Computed values

Na3Sn4S8 (C2/m), start: r²SCAN
functional: G₀W₀@r2SCAN
G0W0 quasiparticle weight at the Fermi level (r2SCAN starting point): 0.624
band narrowing at E_F from r2SCAN to G0W0: -4 %
occupied quasiparticle bandwidth from one-shot GW on r2SCAN: 1.39 eV

hexagonal Zr4InC3 (P6_3/mmc, No. 194)
functional: DFT-r2SCAN
ρ_calc: 6.79 g/cm^3
energy relative to competing phases: 0 meV per atom
crystal binding energy relative to isolated atoms: 6.94 eV per atom
density of states at the Fermi level: 0.21 per eV per atom

monoclinic Ba2W3O10 (C2/m, No. 12)
functional: Boltzmann equation in r2SCAN
remark: without scattering by electrons
lattice thermal conductivity anisotropy ratio κ_max/κ_min at room temperature (BTE, r2SCAN): 1.21
r2SCAN phonon thermal conductivity κ_ph in the direction of poorest heat conduction at room temperature: 2.12 W/(m·K)
average lattice thermal conductivity at room temperature from the Boltzmann transport equation with r2SCAN: 2.31 W/(m·K)

antifluorite dipotassium oxide
functional: DFT-HSE06
theoretical E_gap: 3.15 eV

orthorhombic Fe3Zn10 (Fmm2, No. 42)
functional: DFT-r2SCAN
ρ_calc: 7.73 g/cm^3
energy relative to competing phases: 4 meV per atom
crystal binding energy relative to isolated atoms: 2.23 eV per atom
density of states at the Fermi level: 0.32 per eV per atom

Sn2MoO6 (P21/c)
functional: DFT-HSE06
theoretical E_gap: 1.86 eV

monoclinic Ca4Au5Ge3 (Cm, No. 8), (101) surface plane
functional: DFT-r2SCAN
surface formation energy: 1.01 J/m²

tetragonal Ag2GaBS4 (I-4, No. 82), temperature: 600, bands: hse06, carriers: electrons, doping: 19
functional: strained cells' levels (r2SCAN, without spin-orbit coupling)
electron deformation potential: 6.9 eV

cubic YZr3N4 (Pm-3m, No. 221)
functional: DFT-r2SCAN
ρ(300 K): 16.9 uOhm cm

rhombohedral HgGa4Sb4Te (R3m, No. 160)
functional: r2SCAN+rVV10
formation enthalpy: -0.19 eV per atom

Sr2IrGa (R3m)
functional: rev-vdW-DF2
ρ_calc: 5.65 g/cm^3
energy relative to competing phases: -17 meV per atom
density of states at the Fermi level: 0.65 per eV per atom

rhombohedral Zn2NiSeO6 (R3, No. 146)
functional: r2SCAN+U
ρ_calc: 6.15 g/cm^3
energy relative to competing phases: 76 meV per atom